DFT results

cubic CoGa(110)/monoclinic AlGa3N4(010) [wurtzite (11-20)] stack | r2SCAN+rVV10 with HSE06 band edges (remark: this method failed a lab check: a barrier's change between two metals on one substrate) | electron barrier: 1.64 eV | hole barrier: 2.09 eV
amorphous Zr0.8Mg0.2O1.8 on GaN | r2SCAN with hybrid band edges (remark: a learned potential made the glass; this method failed a lab check: barrier for electrons) | electron barrier: 1.621 eV
ZrCu5 on top of c-BN(001) | r2SCAN with HSE06 band edges (remark: this method failed its lab check) | electron barrier: 3.48 eV | hole barrier: 2.30 eV
YSb on Si(111) | r2SCAN with HSE06 band edges (remark: this method failed its lab check) | electron barrier: 0.45 eV | hole barrier: 0.66 eV